Computed values

- monoclinic Pb₄S₂SeTe in Cm: MGGAC average electron effective mass 0.47 m₀
- RbBaP in F-43m: PBEsol average electron effective mass 0.25 m₀
- orthorhombic MgO₃Pt in Cmcm: r2SCAN (remark: doubtful) average electron effective mass 1.24 m₀
- orthorhombic Cu₂NbS₄Tl in Ama2: PBEsol (remark: doubtful) average electron effective mass 1.08 m₀
- monoclinic BrCl₅N₂Y₄ in Cm: PBEsol average electron effective mass 1.41 m₀
- tetragonal CaSeO₄ (calcium selenate) in I4₁/amd: PBEsol average electron effective mass 0.53 m₀
- Ca6ZrSe2S6 in Fm-3m: HISS+SOC average electron effective mass 0.60 m₀
- trigonal Be₂CdTe₆Zn₃ in P3m1: r2SCAN+D4 average electron effective mass 0.15 m₀
- monoclinic Cl₈CsRb₃ in Cm: PBEsol (remark: doubtful) average electron effective mass 1.50 m₀
- monoclinic Hf₄O₉Sn in C2: r2SCAN average electron effective mass 1.70 m₀
- trigonal Sn₂SrTe₃ in P-3m1: r2SCAN average electron effective mass 0.19 m₀
- hexagonal Na₂ZrF₆ (sodium hexafluorozirconate) in P-62m: PBEsol average electron effective mass 1.80 m₀
- tetragonal Ba₄O₁₀Zr₃ in I4/mmm: PBEsol average electron effective mass 0.51 m₀
- monoclinic AsBiSeTe₂ in P2/m: r2SCAN+D3(BJ) average electron effective mass 0.11 m₀
- rhombohedral LiNbO₆Sc₂ in R3: r2SCAN (remark: doubtful) average electron effective mass 2.48 m₀
- Ga3Al2P4Sb in R3m: HSE06 average electron effective mass 0.35 m₀
- Au2ZnSiSe2S2 in C2: PBEsol average electron effective mass 0.21 m₀
- SnSiS4 in I-4: PBEsol average electron effective mass 0.41 m₀
- Pb4CdTe2Se3 in Cm: mBJ average electron effective mass 0.27 m₀
- Sc5GaN6 in P2/m: r2SCAN average electron effective mass 0.28 m₀
- monoclinic BeBrCl₂Cs in Cc: PBEsol+D3(BJ) average electron effective mass 0.40 m₀
- cubic Ba₂GaO₆Ta in Fm-3m: HSE06 average electron effective mass 1.10 m₀
- monoclinic Pb₅S₂SnTe₄ in Cm: PBEsol (remark: doubtful) average electron effective mass 0.13 m₀
- orthorhombic RbTaO₃ (rubidium tantalate) in Cmmm: PBEsol average electron effective mass 0.45 m₀